DFT results

Crystal  Space group  System  Functional  Remark  Result
rocksalt PbSe  -  (001) face, 9.2 Å film  LDA  -  ionization potential (IP) 4.72 eV
HfPtSe4  P-3m1  La substituting for Pt, 1 in 4  r2SCAN+D3(BJ)  -  unit cell dimension a 3.744 Å; unit-cell edge length c 12.27 Å; avg. dopant–NN distance (6 neighbors) 2.907 Å; lattice volume change on a per-atom basis 6.074 %
ordered W0.75Mo0.25S2  Cm, no. 8  2D sheet, 2 layers  LDA  -  directionally averaged hole effective mass (harmonic mean) 0.865 m₀
Mo2SSe3  C2/m  sheet, 2 layers  PBE0@PBE  -  ionization potential (IP) 5.39 eV
C11b MoGe2  -  -  PBEsol  -  average DOS within approximately ±0.2 eV of the Fermi level 0.257 states/eV per atom; average Fermi velocity 3.891 10⁵ m/s
Bi2Li9Sb  Immm, no. 71  (001) face, 21.0 Å film  r²SCAN  -  electron affinity 3.06 eV
SnPtSSe3  -  sheet  LDA  doubtful  electron affinity 5.10 eV
BiSbSe3  R3m, no. 160  under -0.5% of biaxial strain in the (0001) plane  r²SCAN  -  calculated highest occupied to lowest unoccupied eigenvalue gap 0.174 eV
Si-III  -  (110) face, 11.8 Å film, hydrogen-capped  LDA  -  electron affinity 4.33 eV
ordered LaCl1.5Br1.5  Pm, no. 6  -  PBEsol  -  unit cell dimension a 7.470 Å; lattice parameter b 4.376 Å; unit-cell edge length c 7.734 Å; conventional unit cell angle β 118.1 deg
CoRu3  Imm2, no. 44  (100) face, 4.0 Å film  PET-OMat-S (machine-learned potential)  -  γ_surf 2.88 J/m²
anti-ThCr2Si2-type BiLa2O2  -  (101) face, 3.9 Å film  PBEsol  -  mean nearest-neighbor separation 2.466 Å; vertical distance between the film's topmost and bottommost nuclei 1.993 Å; shortest interatomic distance 2.246 Å
CoNiCu  P3m1  -  LDA  -  unit cell dimension a 2.435 Å; unit-cell edge length c 6.026 Å
BiSbSeTe2  R3m  neutral Bi vacancy, under +2.4% of biaxial strain in the (0001) plane, 35-atom cell  PBE+D3(BJ)  doubtful: the moment doesn't fit the electron count, so bands are partly filled on this k-mesh  calculated largest spacing between adjacent energy levels near the Fermi level 0.340 eV; calculated highest occupied to lowest unoccupied eigenvalue gap 0.000 eV
Al4Ga2InScO12  P1, no. 1  -  MACE-MPA-0 (machine-learned potential)  -  heat of formation -2.72 eV/atom
PdPtSi2  P2_1/m, no. 11  (010) face, 3.6 Å film  vdW-DF-cx  -  electron work function 5.01 eV